First-principles data

r2SCAN meta-GGA run on LaAu₆Al₄ in P6̄m2, #187 finished: plasma frequency = 4.91 eV, √⟨v_F²⟩ = 6.96 ×10⁵ m/s, resistivity–mean free path product (ρλ) = 15.7 ×10⁻¹⁶ Ω m², minimum plasma energy ħω_p = 4.55 eV, ω_p,max = 5.56 eV, ρλ product along the best axis = 11.6 ×10⁻¹⁶ Ω m²
r2SCAN meta-GGA run on Mg₂NiZn₂ in C2/c, #15 finished: incompressibility = 73 GPa